First-principles data

Within r²SCAN, a freestanding 1.21 nm (110) film of NiAl (space group #221) (6 atomic planes, ordered array of 8.6 H adatoms per nm² on the upper surface, at 300 K, current flow in the [001] direction) (remark: not checked against measurements) is found to have a width-normalised ballistic conductance for a chemical potential shift of -0.2 eV of 12.7 G₀/nm, a width-normalised ballistic conductance for a chemical potential shift of -0.1 eV of 11.9 G₀/nm, a width-normalised ballistic conductance for a chemical potential shift of +0.1 eV of 12.1 G₀/nm and a width-normalised ballistic conductance for a chemical potential shift of +0.2 eV of 11.5 G₀/nm.
One impact of a neutral 25 eV He atom on monoclinic-phase HfO2(-111) without adsorbates (incident along the normal, aimed at a point 0.1 Å from the highest Hf atom, on a line that passes 1.69 Å from O at the top and 0.10 Å from Hf 0.9 Å below the top, slab at 0 K) was studied in r2SCAN molecular dynamics (remark: one trajectory, not a mean), where its total kinetic energy of the atoms remaining at the end of the 96 fs trajectory equals 0.47 eV, its potential energy change at the end of the simulation (96 fs) equals 1.65 eV and its accumulated damping loss E_damp to the surrounding solid at the last time step (t = 96 fs) equals 0.01 eV.
the reaction SiHCl2* → SiCl2* + H* on Rh(111) was studied in optB88-vdW//rev-vdW-DF2 (remark: the same calculation in rev-vdW-DF2 missed its lab check; the saddle is mainly another motion than the bond's breaking), where its forward activation barrier from the adsorbed reactant equals 0.21 eV.
Within ωB97M-V//ωB97X-D3(BJ), the gas-phase dissociation HfCpCl⁺ → HfCp⁺ + Cl (remark: not checked against measurements; a ground state's spin is unsure; spin-contaminated) is found to have a dissociation energy D_0 of 4.91 eV.
Within r2SCAN+rVV10, a parallel bilayer of HfS2 sliding from AbC AbC to AbC BcA stacking (stacking listed bottom to top, anions in uppercase) is found to have a unit-cell parameter frozen at the single-layer value of 3.627 angstrom.
a single Ti adatom on Cu(111) was studied in GGA-PBEsol (remark: the same calculation in r2SCAN+rVV10 missed its lab check on metal adatoms), where its E_ads (vs. isolated atom, negative = bound) equals -3.847 eV.
O interstitial in an amorphous In-Ga mixed oxide (In:Ga = 2:1 by moles of metal) (site hosting a peroxo group at defect charge 0, one O bound to two In (2.12, 2.19 Å) and the other to three In (2.22, 2.25, 2.35 Å)) was studied in HISS (remark: a learned potential made the glass; not checked against measurements, and a related check on crystals missed; a single hole may be bound too weakly; one site in one model), where its effective two-electron correlation energy (U_eff) equals -1.75 eV.
CF2O adsorbed on the Ir(211) surface was studied in rev-vdW-DF2, where its nearest surface Ir distance from adsorbate O equals 1.99 angstrom, its nearest surface Ir distance from adsorbate C equals 2.09 angstrom, its O–C bond length in the adsorbate equals 1.35 angstrom and its longest intra-adsorbate C-F bond length equals 1.38 angstrom.
Within r2SCAN with semicore states, an O atom (bonded to 1 In, 1 Ga and 1 Zn at 1.83 to 2.15 Å) in amorphous In-Ga-Zn oxide (In:Ga:Zn = 1:3:2) (defect-free, quenched sample 5) (remark: such values missed their lab check; a learned potential made the glass) is found to have a NQCC C_Q for ¹⁷O of 5.30 MHz.
Within DFT-LDA, rutile TiO2 with 1 Ca for Ti and 1 O vacancy in 12 formula units (lowest arrangement found, stress-free, space group Pm, the ideal rutile cell's axes a ≤ b) (remark: the same calculation in r2SCAN+rVV10 missed its lab check; the rutile cell is partly reconstructed; the rutile cell can't hold a distortion that may lower it; functionals disagree on whether it's polar; the cell is polar, so this may be a frozen ferroelectric's response; undoped rutile TiO2 comes out much too soft) is found to have a soft-mode frequency along the a axis of 31 cm-1, a frequency of the soft mode polarized along b of 31 cm-1, a soft-mode frequency along the c axis of 56 cm-1, a Δε_soft/ε_ion along a of 0.22, a fractional soft-mode contribution to ε_ion along b of 0.22 and a fractional soft-mode contribution to ε_ion along c of 0.34.
interstitial H in amorphous In-Ga-Zn oxide (In:Ga:Zn = 3:2:1) (174-atom sample no. 8) was studied in HSE06 (relaxed in HSE06) (remark: a learned potential made the glass; not checked against measurements; the RPA puts such levels lower in energy), where its Ec − E(+1/-1) between the ground-state sites of the two charge states (q = -1: hydride only) equals -0.66 eV and its EC − ε(+1/-1) with each charge state at its lowest-energy site equals -0.46 eV.
Within HSE06 on r2SCAN geometries, an O atom (bonded to 3 In and 1 Ga; 2.88 Å from the defect) at interstitial H (charge +1; as a hydroxyl; nearest metals In at 2.4 Å, Ga at 2.7 Å, In at 2.7 Å, In at 2.8 Å and In at 2.9 Å) in indium gallium oxide (amorphous, 3 In per 1 Ga) (remark: such values missed their lab check; a learned potential made the glass) is found to have a NQCC C_Q for ¹⁷O of 1.57 MHz.
Within HSE06 on r2SCAN geometries, an O atom (bonded to 1 In and 2 Ga at 1.85 to 2.09 Å) in amorphous In-Ga-Zn-O (In:Ga:Zn = 2:2:1) (defect-free, melt-quenched sample 6) (remark: such values missed their lab check; a learned potential made the glass) is found to have a NQCC C_Q for ¹⁷O of 5.37 MHz.
Within r2SCAN-D4//ωB97X-D3(BJ), the gas-phase dissociative electron attachment e⁻ + AlBrI2 → AlBrI + I⁻ (remark: not checked against measurements) is found to have a thermodynamic threshold (T = 0 K) of 0.27 eV.
C_Si in LuSi (space group #63) was studied in r²SCAN (remark: not checked against measurements), where its formation energy above that of the most favorable C site, at the Lu-rich extreme where the formation energy of a native defect falls to zero equals 0.00 eV, its formation energy above that of the most favorable C site, at the Si-rich extreme where the formation energy of a native defect falls to zero equals 2.52 eV and its defect formation energy relative to the lowest-energy C site, with chemical potentials halfway between their extremes equals 0.74 eV.
the dissociation of adsorbed cyclo[C(CH2CH3)(SiCl)CHCHCHCH] into adsorbed EtCp and SiCl on the Ni-terminated δ-Ni2Si(100) surface (lattice parameters b < a < c) was studied in RPBE//rev-vdW-DF2 (remark: not checked against measurements), where its ΔE_rxn (species adsorbed separately) equals -0.50 eV.
Within r2SCAN+rVV10, one Li atom on a free-standing 1H-MoSe2 sheet with a MoSe3 vacancy complex cut from the top side, three Se neighbours of the missing Mo being absent (relaxed adsorption geometry, approach from above, periodic sheet of 77 atoms) is found to have a HOMO energy relative to the vacuum level on the atom's side of -5.06 eV and a lowest unoccupied level relative to vacuum on the atom side of -4.70 eV.
Within r²SCAN, an O atom (bonded to 1 In and 3 Zn; 2.92 Å from the defect) at an O vacancy holding one H (charge +1; as H on metal; the missing O was bonded to 3 In and 1 Zn; nearest metals Zn at 2.0 Å, In at 2.1 Å, In at 2.2 Å, In at 2.7 Å and Zn at 2.8 Å) in indium zinc oxide (amorphous, 1 In per 3 Zn) (remark: not checked against measurements; a learned potential made the glass; without the cell's charged background, about 0.2 eV higher per unit of positive charge; with the core hole its sign may differ) is found to have a ΔEB(O 1s, initial state) with respect to the pristine-film O average of 0.02 eV and a ΔEB(O 1s, initial state) with respect to the same site in the defect-free cell of -0.12 eV.
Within DFT-LDA, Hf0.5Zr0.5O2 with the monoclinic P21/c structure and dual cation substitution by La (12.5%) and Nb (12.5%) (stress-free, Hf12Zr12La4Nb4O64 SQS supercell, one configuration) is found to have a mean static dielectric constant at fixed strain of 21.8, a lowest principal clamped static permittivity ε^S of 17.3, an intermediate principal component of the static permittivity tensor (clamped) of 22.7 and a largest principal static εr at constant strain of 25.3.
a 5-atom Rh cluster on clean beta-phase Mo2N(001) (putative global minimum, unreacted with the surface) was studied in GGA-PBEsol (remark: the same calculation in r2SCAN+rVV10 missed its lab check), where its cluster binding energy per atom vs. separated adatoms on the surface (positive = bound) equals 0.09 eV, its detachment energy of one atom to an isolated adatom equals 0.25 eV, its E_f/atom, referenced to the bulk metal equals 0.58 eV and its E_bind per atom, free-atom reference (positive = stable) equals 6.10 eV.
Within ωB97M-V//ωB97X-D3(BJ), gaseous WEtCl4 (name: tetrachloro(ethyl)tungsten) (remark: not checked against measurements) is found to have an adiabatic ionization energy of 8.23 eV.
Within HSE, the O_C–V_C center in 4H-SiC (4H polytype, charge +1, spin 1/2, on the hexagonal site of C and the quasi-cubic site of C, about Cs symmetry, nucleus: C with 4 Si at 1.86 to 1.90 Å, 1.89 Å from the atom with the most spin, mean of 2 alike) is found to have a ¹³C hyperfine A-tensor eigenvalue closest to zero of 4.65 MHz, a principal ¹³C hyperfine coupling constant of intermediate magnitude of 5.09 MHz, an A(¹³C) principal value (largest in magnitude) of 10.7 MHz and a core spin-polarisation contribution to the ¹³C Fermi contact term of -1.56 MHz.
An O atom (bonded to 3 Ga; 3.12 Å from the defect) at interstitial H (charge -1; as a hydroxyl; nearest metals Ga at 2.5 Å, In at 2.6 Å, Ga at 2.6 Å, In at 2.8 Å and Ga at 2.9 Å) in amorphous In-Ga oxide (In:Ga = 1:2) was studied in HSE06 on r2SCAN geometries (remark: such values missed their lab check; a learned potential made the glass; metals trap two of the electrons, and in HSE06 such forms are almost never as stable as charge +1; includes a lasting rearrangement of the glass), where its NQCC C_Q for ¹⁷O equals 4.80 MHz.
Within dielectric-dependent range-separated hybrid r2SCAN, N_S in free-standing monolayer 1T-SnS2 (remark: the same atoms are lower as another defect; such values missed their lab check) is found to have an ε(+/2+) − Ev of 0.79 eV, an Ec − ε(+/2+) of 2.79 eV, a (+2/+1) transition level referenced to vacuum of -7.23 eV, an ε(0/+) − Ev of 0.71 eV, an Ec − ε(0/+) of 2.87 eV and a (+1/0) transition level referenced to vacuum of -7.31 eV.
Within PBE0-D3(BJ), gaseous AuMe3(C2Me2) (C2Me2: 2-butyne) is found to have a μ of 3.07 D, a HOMO level of -6.05 eV, a calculated E_gap (HOMO-LUMO) of 5.65 eV, an E_ZPE of 512.0 kJ mol⁻¹, a standard molar entropy at 298 K of 491 J/(mol K) and a strongest IR band position (harmonic) of 3022 cm-1.
Zn substituting for one Al atom at a depth of 1.1 Å in Al-terminated Al3Ta(110) was studied in BEEF-vdW on rescaled rev-vdW-DF2 geometries (remark: the same calculation in rev-vdW-DF2 missed its lab check on pure metals), where its Zn_Al defect formation energy with chemical potentials from solid Zn and solid Al equals 0.48 eV and its solute segregation energy (zero at the corresponding site 4.0 Å deep, negative where this site is more stable) equals 0.10 eV.
Within r2SCAN+rVV10, Hf0.5Zr0.5O2:(Sc,P) in the polar Pca2₁ phase, on 3.12% and 3.12% of cation sites respectively (fully relaxed, one Hf15Zr15ScPO64 special quasirandom structure (SQS), single-domain, x_1 along the long axis and x_3 along P, with P referenced to fluorite) (remark: not checked against measurements) is found to have an elastic modulus C11 of 352 GPa, an elastic modulus C22 of 371 GPa, an elastic modulus C33 of 367 GPa, an elastic modulus C23 of 131 GPa, an elastic modulus C13 of 112 GPa and an elastic modulus C12 of 137 GPa.
An O atom (neighbours In at 2.12 Å (which has 5 O), In at 2.13 Å (5 O), In at 2.17 Å (5 O); 2.41 Å from the defect) at an O vacancy (charge +1; the missing O was bonded to 3 In and 1 Zn; nearest metals Zn at 1.9 Å, In at 2.1 Å, In at 2.2 Å, In at 2.8 Å and Zn at 3.0 Å) in amorphous In-Ga-Zn oxide (In:Ga:Zn = 5:1:3) was studied in LAK on r2SCAN geometries (remark: not checked against measurements; a learned potential made the glass; it may ionize in a larger cell; this form is never the stable one in HSE06), where its ¹⁷O a_iso equals -63.2 MHz, its smallest-magnitude principal component of the oxygen-17 hyperfine interaction equals -56.6 MHz, its ¹⁷O hyperfine tensor eigenvalue of second-largest magnitude equals -56.6 MHz and its ¹⁷O HFC tensor principal value of greatest magnitude equals -76.4 MHz.
Within ωB97X-D3(BJ), the first-order saddle point on the gas-phase ligand-exchange pathway from TiF4 + SiH(CH3)3 to TiHF3 + SiF(CH3)3 (reaction path with 2S+1 = 1) is found to have an imaginary-mode wavenumber (magnitude) of 196 cm-1, a r(Ti–Si) for the extra bond linking the two reactants of 2.96 angstrom, a Ti-Si Mayer bond order (extra bond between the reactants) of 0.23 and a total Hirshfeld charge of the reactant 1 fragment of -0.14 e.
the aqueous cleavage of the Si-O bond of Si(CH3)-O at a corner of the cage Si4O6, whose other corners bear H (a cluster model of a low-k organosilicate) by OH⁻ (1 M etchant, 3 more waters treated explicitly, associative channel) was studied in ωB97M-V/C-PCM//B3LYP-D4 (remark: this method missed its lab check), where its complexation free energy at 25 °C (reactant complex minus separated reactants) equals 43.4 kJ mol⁻¹, its ΔG‡(TS1) vs. separated reactants (Si–O formation, 25 °C) equals 53.2 kJ mol⁻¹, its ΔG(INT) vs. separated reactants (adduct, 25 °C) equals 1.3 kJ mol⁻¹, its ΔG of TS2 vs. separated reactants (Si–O cleavage, 25 °C) equals 5.0 kJ mol⁻¹ and its ΔGPC relative to isolated reactants (T = 25 °C) equals -82.5 kJ mol⁻¹.
Within B2GP-PLYP-D3(BJ)//ωB97X-D3(BJ), the gas-phase ion-pair formation e⁻ + CF3CF=CH2 → CF3CFCH⁺ (rearranged) + H⁻ + e⁻ (parent molecule: 2,3,3,3-tetrafluoropropene) (remark: not checked against measurements) is found to have a thermodynamic threshold (T = 0 K) of 12.14 eV.
Within HISS, F on O's site in amorphous In-Ga-Zn oxide (In:Ga:Zn = 2:3:1) (Fermi level at the conduction band minimum, against ½F2 and ½O2) (remark: a learned potential made the glass; not checked against measurements) is found to have a std. dev. of formation energy over sites, q = +1 of 0.51 eV.